In-Ga-Zn oxide (amorphous, 1:4:1 metal atomic ratio), O atom (bonded to 1 In and 2 Ga; 2.76 Å from the defect) at an O vacancy (charge 0; the missing O was bonded to 3 Ga; nearest metals Ga at 1.4 Å, Ga at 1.7 Å, Ga at 2.4 Å, Ga at 3.5 Å and In at 3.6 Å); r²SCAN (remark: not checked against measurements; a learned potential made the glass; with the core hole its sign may differ); O 1s binding energy shift in the initial-state approximation, relative to the O mean in the pristine film: 0.19 eV; O 1s binding energy shift without final-state effects, relative to the same atom in the absence of the defect: -0.05 eV
HfO2 (Pca21), Si_Hf–C_O center, charge -1, spin 1/2, on the O site with 4 Hf at a mean 2.18 Å, about C1 symmetry, nucleus: Hf with 6 O at 2.04 to 2.25 Å and 1 C at 2.32 Å, 2.32 Å from the atom with the most spin; r²SCAN on HSE06 geometries (remark: this charge is never the stable one; the electron may be partly the host's own); spin-up minus spin-down electron count in the atom's Voronoi cell: 0.044 electrons
Si(100)-(2×1):H with one H per dimer atom, etch step (*Si)2(*SiH)SiH + H(g) → (*Si)(*SiH)SiH2 + *Si• (H• breaking the Si-Si back bond; biaxially strained by +2%), 1.23 nm² surface cell; HSE06-D3(BJ)//r²SCAN+rVV10 (remark: its k-points omit Γ, so the gap may be too wide); theoretical pre-reaction bandgap of the thin slab with surface states: 2.08 eV; vacuum-referenced highest occupied eigenvalue of the slab prior to the step: -5.67 eV; slab LUMO energy vs. vacuum before the reaction step: -3.59 eV; theoretical gap between the highest occupied and lowest unoccupied levels of the thin slab with adsorbed products, including surface states: 1.31 eV
5-layer stack of InSe in AbbA CaaC BccB CaaC AbbA stacking, bottom-up stacking notation, uppercase anions; r²SCAN+rVV10 (remark: not checked against measurements); CBM energy at the Γ point referenced to the top-surface vacuum level: -4.571 eV; contribution of layer 1 from the bottom to the conduction band minimum: 15 %; contribution of layer 2 from the bottom to the conduction band minimum: 23 %; contribution of layer 3 from the bottom to the conduction band minimum: 25 %; contribution of layer 4 from the bottom to the conduction band minimum: 23 %; contribution of layer 5 from the bottom to the conduction band minimum: 15 %